Simulation summary

* HfZr2TiO8 (Cmm2): HSE06+BSE lowest direct exciton binding energy 0.703 eV, refractive index n at 589 nm with electron-hole interaction 2.279
* YRuIr (Imma): PET-OMAD-S (machine-learned potential) lowest Γ-point phonon frequency excluding acoustic modes (imaginary reported as negative) 69.11 cm^-1